r²SCAN run on HfTa3C4 (Pm-3m), N substituting for C (next to 2 Hf and 4 Ta), 1 in 16 finished: lattice parameter a = 4.501 Å, average nearest-neighbor distance at the 6-coordinate dopant site = 2.305 Å, change in average atomic volume = -0.176 %
EAM (force field) run on Ni2Al5 (R-3m, #166) finished: lowest q = 0 optical phonon frequency ν_opt (minus sign if imaginary) = 66.57 1/cm
PBE run on NbMoB4 (P6/mmm, #191), neutral Mo antisite on the Nb site (Mo_Nb), 24-atom cell finished: electronic density of states near the Fermi level (within about 0.4 eV) = 0.411 states/eV per atom
MACE-MPA-0 (machine-learned potential) run on Fe2CoAu (Pmmm, #47) (remark: doubtful: it relaxed to a cell whose proportions differ from the given one's by over 8%; without LO-TO splitting) finished: highest optical phonon frequency at Γ = 194 1/cm
PET-OMat-S (machine-learned potential) run on LiCuH2 (I-42d, #122) finished: mean atomic volume = 8.5 Å^3/atom
PBEsol run on Cd2SnGeO6 (R3, #146) finished: mh* (harmonic average over directions) = 1.988 mₑ, modulus of rigidity (Hill average) = 79.73 GPa, Hill-averaged Young's modulus = 206.6 GPa, elastic stiffness constant C11 = 329.8 GPa, elastic stiffness constant C12 = 148.3 GPa, elastic stiffness constant C13 = 109.3 GPa
SCAN run on Hf3Ru3BiP2 (P-6, #174) finished: electronic density of states near the Fermi level (within about 0.4 eV) = 0.435 states/eV per atom
r²SCAN run on C49-titanium disilicide(001) surface, 3.6 Å film finished: calculated band-gap energy = 0.00 eV; vs observed: bulk TiSi2 (C49, Cmcm): band gap = 0 eV (metallic, no gap)